* lithium zinc germanate in Pc: r²SCAN+rVV10 net moment 0.00 μB/atom
* orthorhombic perovskite strontium stannate in Pnma: r²SCAN+rVV10 net moment 0.00 μB/atom
* La4 Te3 in I4̄3d: r²SCAN+rVV10 net moment 0.00 μB/atom
* C4 Ga1 Nb6 in Cmcm: DFT-r2SCAN net moment 0.00 μB/atom
* SrRhCd in P21/c: DFT-r2SCAN net moment 0.00 μB/atom
* Fe13 Ge2 in P1̄: r²SCAN+rVV10 net moment 2.21 μB/atom
* Co2SbTe2 in P63/mmc: r²SCAN+rVV10 net moment 0.00 μB/atom
* B1 Nb1 Ta3 in Cmcm: r²SCAN+rVV10 net moment 0.00 μB/atom
* Li1 Np1 Sb2 in P4/nmm: DFT-r2SCAN net moment 0.00 μB/atom
* F4 Sn1 Zn1 in Cmc2₁: r²SCANh net moment 0.00 μB/atom
* Y3Al4 in Immm: DFT-r2SCAN (remark: the magnetic order is undecided) net moment 0.14 μB/atom
* yttrium nickel borocarbide in I4/mmm: DFT-PBEsol net moment 0.00 μB/atom